Simulation summary

SrCaMgPAs (space group Cmc21) by r2SCAN meta-GGA => lowest zone-center optical phonon frequency (negative if imaginary) 82.87 cm-1
ordered In0.8Al0.2P0.2Sb0.8 (space group R3m) by HSE06 hybrid DFT => calculated band gap 0.00 eV
SrSnS2 (space group Cm) by HSE06 hybrid DFT => calculated band gap 0.88 eV
Mg2ZrN2 (space group P-3m1), uniaxial [0001] strain of -3%, laterally clamped by r2SCAN meta-GGA (remark: without LO-TO splitting) => highest phonon wavenumber at q = 0 (without LO–TO splitting) 498 cm-1
ScSbSe3 (space group P21/m) by HSE06 hybrid DFT => calculated band gap 1.21 eV
Mg3ZnO4 (space group Pm-3m), -1.5% uniaxial strain along [111] by r2SCANh => calculated band gap 4.04 eV
YGaSi2 (space group P4/mmm) by MACE-MPA-0 (machine-learned potential) => cell volume per atom 18.5 Å^3/atom
ordered BeSnP1.5As0.5 (space group C2), under biaxial strain of -2.4% in the (001) plane by r2SCAN meta-GGA => E_strained − E_unstrained 11.93 meV atom⁻¹, average in-plane stress (tensile positive) -4.007 GPa
TiNbMoZn (space group P4mm), -3% [001] uniaxial strain by DFT (PBEsol) => lowest zone-center optical phonon frequency (negative if imaginary) 153.5 cm-1
Sc4Au3In (space group R-3m) by HSE06 hybrid DFT => DOS within ~0.2 eV of EF 0.497 states/eV per atom, Voigt–Reuss–Hill shear modulus 41.40 GPa, E_VRH 109.3 GPa, second-order elastic constant C11 165.5 GPa, second-order elastic constant C12 79.71 GPa, second-order elastic constant C13 59.57 GPa
GaGeSi6 (space group R3) by r2SCAN meta-GGA => ΔEf 0.21 eV atom⁻¹
ScNb2Al4 (space group I4/mmm), at the lattice parameters of ScW2Al4 by r2SCAN meta-GGA => calculated band gap 0.00 eV